DFT results

rhombohedral Ta2W5 (R-3m) by PBEsol => atomic volume 16.1 Å³/atom